Simulation summary

1. SnZrSe₄ in C2/m: LDA density of states N(E) averaged over approximately EF ± 0.4 eV 0.313 states/eV per atom
2. HfZrSe2Te2 in Pm: PBE+D3(BJ) density of states N(E) averaged over approximately EF ± 0.4 eV 0.238 states/eV per atom
3. Heusler SnAg₂Li: LAK density of states N(E) averaged over approximately EF ± 0.4 eV 0.219 states/eV per atom
4. theta-TaN in P-6m2: r2SCAN density of states N(E) averaged over approximately EF ± 0.4 eV 0.040 states/eV per atom